Q: What does r2SCAN shifted to the HSE06 gap give for BaRuPoO6 (space group P312, trigonal)?
A: The refractive index at 589 nm is 1.88.

Q: What does r2SCAN+rVV10 shifted to the HSE06 gap give for K2Tl2Se2S (space group C2/m)?
A: The refractive index at 589 nm is 2.02.

Q: What does r2SCAN shifted to the HSE06 gap give for YAg7F12 (space group P-1, triclinic)?
A: The refractive index at 589 nm (at 45° from b) is 1.73, the refractive index at 589 nm (at 8° from a) is 1.80 and the refractive index at 589 nm (at 45° from c) is 2.83.

Task: estimate the r2SCAN+rVV10 shifted to the HSE06 gap result for Cs2N2Br (space group C2/m).
Answer: refractive index at 589 nm 0.65

Q: What does r2SCAN shifted to the HSE06 gap give for CePaN2Te (space group I4mm, tetragonal)?
A: The refractive index at 589 nm is 2.02.

Task: estimate the r2SCAN+U shifted to the HSE06 gap result for MgCoMn3O8 (space group Cm, monoclinic).
Answer: refractive index at 589 nm (at 53° from c) 2.69, refractive index at 589 nm (along b) 2.71 and refractive index at 589 nm (at 15° from a) 2.79

Task: estimate the r2SCAN+U+rVV10 shifted to the HSE06 gap result for Rb2InCrBr6 (space group Fm-3m, cubic).
Answer: refractive index at 589 nm 0.76

Task: estimate the r2SCAN shifted to the HSE06 gap result for Cs3NaOs2O9 (space group P63/mmc, hexagonal).
Answer: refractive index at 589 nm 1.56

Task: estimate the r2SCAN+U shifted to the HSE06 gap result for FrCuMnF6 (space group P-1, triclinic).
Answer: refractive index at 589 nm (at 56° from b) 1.62, refractive index at 589 nm (at 24° from c) 1.63 and refractive index at 589 nm (at 21° from a) 1.66

Task: estimate the r2SCAN shifted to the HSE06 gap result for Ca6ON2F3 (space group C2/m, monoclinic).
Answer: refractive index at 589 nm (nearly perpendicular to the ab plane) 1.65, refractive index at 589 nm (at 7° from a) 1.98 and refractive index at 589 nm (at 3° from b) 2.28

Q: What does r2SCAN shifted to the HSE06 gap give for α-AgSO4 (space group C2/c, monoclinic)?
A: The refractive index at 589 nm is 4.86.

Task: estimate the r2SCAN shifted to the HSE06 gap result for Sr3SF3 (space group R-3, rhombohedral).
Answer: refractive index at 589 nm 1.93

Q: What does r2SCAN+U+rVV10 shifted to the HSE06 gap give for Rb2NiBr2Cl2 (space group Cmmm)?
A: The refractive index at 589 nm (along a) is 1.79, the refractive index at 589 nm (along b) is 1.71 and the refractive index at 589 nm (along c) is 1.61.

Task: estimate the r2SCAN+rVV10 shifted to the HSE06 gap result for KScPuCl6 (space group P-31c).
Answer: refractive index at 589 nm 0.64

Q: What does r2SCAN+rVV10 shifted to the HSE06 gap give for Cs2SeBr2F4 (space group I4/mmm, tetragonal)?
A: The refractive index at 589 nm is 2.91.

Q: What does r2SCAN+U+rVV10 shifted to the HSE06 gap give for Cr2AmF12 (space group P-1, triclinic)?
A: The refractive index at 589 nm is 1.38.

Task: estimate the r2SCAN+rVV10 shifted to the HSE06 gap result for PtPuBr6 (space group C2/m, monoclinic).
Answer: refractive index at 589 nm 1.57

Q: What does r2SCAN+rVV10 shifted to the HSE06 gap give for ordered Na1.5Li0.5UTe3 (space group C2/m, monoclinic)?
A: The refractive index at 589 nm is 1.74.

Q: What does r2SCAN+U+rVV10 shifted to the HSE06 gap give for TiVCl6 (space group P-31m, trigonal)?
A: The refractive index at 589 nm is 1.35.

Task: estimate the r2SCAN shifted to the HSE06 gap result for CaGeIrO5 (space group C2/c, monoclinic).
Answer: refractive index at 589 nm 2.27

Task: estimate the r2SCAN+rVV10 shifted to the HSE06 gap result for Fr2CuBrCl6 (space group I4/mmm).
Answer: refractive index at 589 nm 1.38

Task: estimate the r2SCAN+rVV10 shifted to the HSE06 gap result for K3CeNp2Se6 (space group C2/m).
Answer: refractive index at 589 nm (perpendicular to the ab plane) 2.27, refractive index at 589 nm (along b) 2.59 and refractive index at 589 nm (along a) 3.02

Q: What does r2SCAN+U shifted to the HSE06 gap give for TlIn2WF8 (space group C2/m, monoclinic)?
A: The refractive index at 589 nm is 1.47.

Task: estimate the r2SCAN shifted to the HSE06 gap result for Na3Sr2TcO6 (space group C2/m, monoclinic).
Answer: refractive index at 589 nm 1.12